Simulation summary

Crystal, Space group, System, Functional, Unpaired electrons (charge +3), Unpaired electrons (charge +2), Unpaired electrons (charge +1), Unpaired electrons (charge 0), Unpaired electrons (charge -1)
cubic carbon, Fd-3m, Br_C center, r²SCAN with HSE06 band edges, 0.00, 1, 0.00, 1, 2